Task: estimate the PBEsol result for BaPdSiGe2 (space group I4mm, No. 107) (under biaxial strain of +2.25% in the (001) plane, other dimensions fixed).
Answer: electronic DOS in a window of about ±0.2 eV centered on the Fermi energy 0.394 states/eV per atom, E_strain 11.53 meV/atom and average of the two in-plane principal stresses (tension taken as positive) 3.900 GPa

Q: What does AM05 give for CaCd (space group Pnma, No. 62) (using the CaZn cell parameters)?
A: The electronic DOS in a window of about ±0.2 eV centered on the Fermi energy is 0.771 states/eV per atom.

Task: estimate the LDA result for SnTe2 (space group P6_3mc, No. 186) (remark: doubtful).
Answer: electronic DOS in a window of about ±0.2 eV centered on the Fermi energy 0.536 states/eV per atom

Task: estimate the PBEsol result for NbW2Al6 (space group C222) (at 6 GPa).
Answer: electronic DOS in a window of about ±0.2 eV centered on the Fermi energy 0.748 states/eV per atom

Task: estimate the r2SCAN result for NbNi2 (space group Fd-3m, No. 227) (biaxial ε∥ = +1.6%, (001) plane).
Answer: electronic DOS in a window of about ±0.2 eV centered on the Fermi energy 1.652 states/eV per atom, E_strain 5.510 meV/atom and average of the two in-plane principal stresses (tension taken as positive) 4.636 GPa

Task: estimate the PBEsol result for MoSi2-type Cr2Al (+0.5% uniaxial strain parallel to [001]).
Answer: electronic DOS in a window of about ±0.2 eV centered on the Fermi energy 0.860 states/eV per atom, average Fermi velocity 2.729 10⁵ m/s, E_strain 0.216 meV/atom and σ (uniaxial, tension positive) 1.182 GPa

Task: estimate the r2SCAN result for MnB4 (space group Immm) (+1.2% biaxial strain in the (100) plane).
Answer: electronic DOS in a window of about ±0.2 eV centered on the Fermi energy 0.101 states/eV per atom, spin polarization near the Fermi level -18.67 %, largest on-site spin moment 0.726 Bohr magnetons, E_strain 4.953 meV/atom and average of the two in-plane principal stresses (tension taken as positive) 9.130 GPa

Task: estimate the TM result for anti-ThCr2Si2-type Gd2BiO2.
Answer: electronic DOS in a window of about ±0.2 eV centered on the Fermi energy 0.133 states/eV per atom, spin polarization near the Fermi level -6.59 % and largest on-site spin moment 6.745 Bohr magnetons

Task: estimate the HSE06 result for B2 PdAl (space group Pm-3m, No. 221) (+0.5% uniaxial strain parallel to [111]).
Answer: electronic DOS in a window of about ±0.2 eV centered on the Fermi energy 0.259 states/eV per atom, average Fermi velocity 12.73 10⁵ m/s, E_strain 0.232 meV/atom and σ (uniaxial, tension positive) 0.924 GPa

Q: What does WC give for Ni5AuIn2 (space group I4/mmm)?
A: The electronic DOS in a window of about ±0.2 eV centered on the Fermi energy is 0.937 states/eV per atom and the largest on-site spin moment is 0.145 Bohr magnetons.

Task: estimate the LDA result for CdCuTiSe4 (space group I-4, No. 82).
Answer: electronic DOS in a window of about ±0.2 eV centered on the Fermi energy 0.609 states/eV per atom

Q: What does LDA give for CrCo2PdN (space group P4/mmm, No. 123)?
A: The electronic DOS in a window of about ±0.2 eV centered on the Fermi energy is 1.505 states/eV per atom, the spin polarization near the Fermi level is -11.08 % and the largest on-site spin moment is 1.167 Bohr magnetons.

Task: estimate the WC+SOC result for Ti2Te (space group P6_3/mmc, No. 194).
Answer: electronic DOS in a window of about ±0.2 eV centered on the Fermi energy 0.725 states/eV per atom

Q: What does HSE06 give for CuAl8 (space group I4/mmm, No. 139)?
A: The electronic DOS in a window of about ±0.2 eV centered on the Fermi energy is 0.283 states/eV per atom, the VRH shear modulus G is 45.87 GPa, the modulus of elasticity (Hill average) is 117.3 GPa, the c11 is 156.3 GPa, the c12 is 58.25 GPa and the c13 is 53.83 GPa.

Task: estimate the GAM result for Ga2STe2 (space group R-3m, No. 166).
Answer: electronic DOS in a window of about ±0.2 eV centered on the Fermi energy 0.372 states/eV per atom

Task: estimate the WC result for ZrTi2N3 (space group I4/mmm, No. 139).
Answer: electronic DOS in a window of about ±0.2 eV centered on the Fermi energy 0.390 states/eV per atom